Computed values

| compound | symmetry | system | functional | remark | result |
|---|---|---|---|---|---|
| gold copper telluride (AuCuTe) | Cmcm | - | LAK | doubtful: it includes the strain energy of another functional's geometry | formation enthalpy -0.07 eV/atom |
| chromium cobalt palladium nitride (CrCo2PdN) | P4/mmm | +2.4% uniaxial strain along [001] | r2SCAN | doubtful: two programs disagree under PBEsol | lattice parameter c 4.029 Å; minimum first-shell coordination distance d_min of Cr 2.015 Å; longest Cr bond length in the first coordination shell 2.015 Å |
| yttrium indium aluminum nitride (YIn3AlN5) | R3m | - | r2SCAN | - | bulk modulus 141 GPa |
| Mg-Pt-Ga compound MgPtGa | I4mm | - | HSE06 | doubtful: it includes the strain energy of another functional's geometry | formation enthalpy -0.73 eV/atom |
| lead cadmium tin telluride (Pb2CdSnTe4) | P-1 | - | PET-OMat-S (machine-learned potential) | - | formation enthalpy -0.34 eV/atom |
| Ti-Ru-Pt-Al compound TiRuPtAl | I-4m2 | - | SOGGA11 | - | density of electronic states g(E) within roughly 0.2 eV on either side of the Fermi level 0.268 states/eV per atom; ⟨vF⟩ 6.288 10⁵ m/s |
| cadmium hafnate | R-3 | on the lattice of CaHfO3 | r2SCAN | - | elastic stiffness c33 181.0 GPa; elastic stiffness c44 31.14 GPa; Poisson's ratio (Voigt–Reuss–Hill average) 0.351; aggregate compressional wave velocity VP 4.956 km/s; polycrystalline transverse sound velocity 2.373 km/s; ΘD (elastic) 334.0 K |
| carbon dioxide | R-3c | at 1 GPa | HSE06+D3 | - | theoretical lowest direct bandgap 8.577 eV |
| zirconium platinum silicide (ZrPtSi) | Pnma | +2.4% uniaxial strain along [100] | MACE-MPA-0 (machine-learned potential) | - | ΔE vs. the undeformed cell 5.565 meV per atom; uniaxial tensile stress (negative in compression) 4.417 GPa |
| Mn-Ni-Ga compound MnNi5Ga4 | P4/mmm | - | BEEF-vdW | - | formation enthalpy -0.32 eV/atom |
| Ti-Co-Al compound Ti2CoAl | I4/mmm | - | PBEsol | - | density of electronic states g(E) within roughly 0.2 eV on either side of the Fermi level 0.881 states/eV per atom; spin polarisation in the vicinity of the Fermi level 13.64 %; maximum atom-resolved spin moment 0.484 Bohr magnetons |
| Ti-In compound Ti5In2 | C2/m | - | PBEsol | - | formation enthalpy -0.17 eV/atom |
| manganese zinc tungsten oxide (MnZn2WO6) | P1 | spins 120° spiral | HSE06 | - | theoretical energy band gap 2.40 eV |
| calcium strontium niobium oxide (Ca3SrNb2O9) | P-3m1 | - | PBEsol | - | conduction-band effective mass 0.73 m0 |
| ordered Cd0.25Hg0.5Zn0.25Te | R3m | - | r2SCAN | doubtful: the gap is so narrow that the bands may be inverted | conduction-band effective mass 0.02 m0 |
| europium gold zinc antimonide (Eu2AuZn2Sb3) | P63/mmc | at 0.5 GPa | PBEsol | - | a-axis length 4.584 Å; lattice parameter c 22.07 Å; ρ_calc 8.244 g/cm3; average nearest-neighbor distance 2.819 Å; average distance from the Eu site to its 12 nearest neighbors 3.366 Å |
| Hf2VC2N | Imm2 | - | AM05 | - | theoretical energy band gap 0.00 eV |
| CdGa4Sb4Se | R3m | - | PET-MAD-S 1.6 (machine-learned potential) | - | formation enthalpy -0.33 eV/atom |
| FePdCu2 | I-4m2 | - | EAM (force field) | - | Hill-averaged shear modulus GH 33.90 GPa; E_VRH 93.78 GPa; elastic stiffness c11 152.9 GPa; elastic stiffness c12 118.6 GPa; elastic stiffness c13 128.0 GPa; elastic stiffness c33 150.9 GPa |
| ordered Cs0.5Rb0.5HCl2 | I422 | at 1 GPa | mBJ | doubtful | direction-averaged hole mass mh (harmonic mean) 2.165 m0 |
| In3Ga2P2Sb3 | R3m | - | PET-OMat-S (machine-learned potential) | - | bulk modulus 44 GPa |
| Pu-Zn compound PuZn2 | Fd-3m | - | rev-vdW-DF2 | - | density of electronic states g(E) within roughly 0.2 eV on either side of the Fermi level 1.783 states/eV per atom; spin polarisation in the vicinity of the Fermi level 72.23 %; maximum atom-resolved spin moment 5.184 Bohr magnetons |
| Pu-Ru compound PuRu | Pm-3m | - | PBEsol+SOC | doubtful | magnetic moment 1.92 μB per atom |
| C4H3F2N | Pbca | at 3 GPa | evGW0@PBEsol | - | theoretical lowest direct bandgap 5.741 eV |